First-principles data

rev-vdW-DF2 predicts that an ordered monolayer of the alkyne C8H6 (R-C≡CH → RCC* + ½ H2, R = phenyl) on pristine Rh(111) (Γ = 4.6 molecules nm⁻², 2/cell) (remark: not checked against measurements) has a per-molecule reaction energy ΔE_r (from the uncoated surface and gaseous reactant, ΔE_r < 0 favorable) of -2.24 eV, an energy change per unit area on reaction of the gas with the uncoated surface (negative if energy is released) of -10.3 eV/nm² and a φ (uncoated substrate) of 5.46 eV.